DFT results

Compound & Space group & Method & Single-crystal elastic constant C44 [GPa] & Poisson's ratio (Voigt–Reuss–Hill average) & Polycrystalline longitudinal sound velocity [km s⁻¹] & Transverse wave speed c$_T$ in a polycrystalline solid [km s⁻¹] & Elastic Debye temperature θ$_D$ [K] \\
\hline
tetragonal ordered GeS$_{0.5}$Se$_{0.5}$ & P4/mmm & PBEsol & 32.08 & 0.209 & 5.111 & 3.099 & 374.1 \\
trigonal Nb$_3$MoAl$_2$C$_2$ & P3m1 & PET-OMat-S (machine-learned potential) & 120.0 & 0.248 & 6.812 & 3.944 & 534.7 \\
rhombohedral CaSrPBr & R3m & PET-OMat-S (machine-learned potential) & 14.04 & 0.255 & 4.065 & 2.331 & 248.2 \\
trigonal TiIrCuAl$_5$ & P3m1 & PET-OMat-S (machine-learned potential) & 55.71 & 0.303 & 5.754 & 3.057 & 407.1 \\